| Formula | Space group | Theory | Formation energy [eV per atom] | experiment |
|---|---|---|---|---|
| rhombohedral BiAlO3 | R3c | r2SCAN+rVV10 | -2.34 | - |
| AsHf2Te2 | R-3m | r2SCAN+rVV10 | -1.06 | - |
| cubic mercury(II) telluride | F-43m | r2SCAN | -0.20 | formation enthalpy = -33.89 kJ/mol |
| NbTe5 | Cmcm | vdW-DF-cx | -0.22 | - |
| NNbZr | P4/nmm | r2SCAN | -1.26 | - |
| Fe5Ni2 | I4/mmm | r2SCAN | -0.03 | - |
| BPSi2 | I-42d | HSE06 | -0.20 | - |
| Sc4As3S | Cmmm | r2SCAN | -1.75 | - |
| B6Fe20Mn3 | Fm-3m | r2SCAN | -0.12 | - |
| BaCdGa3 | I-4m2 | r2SCAN | -0.45 | - |
| aluminium orthophosphate | I-4 | r2SCAN+rVV10 | -2.87 | AlPO4 (phase not stated): formation enthalpy = -1733 kJ/mol (298 K) |
| La4Bi2Te | I4/mmm | PBEsol | -1.09 | - |
| O8ScTe2V | P2_1/c | HSE06 | -1.95 | - |
| Ge3Ni4Sn | Imm2 | r2SCAN | -0.22 | - |
| AsSb4Te7 | P-3m1 | optB86b-vdW | -0.06 | - |
| SrSn3S4 | Pm | r2SCAN | -0.96 | - |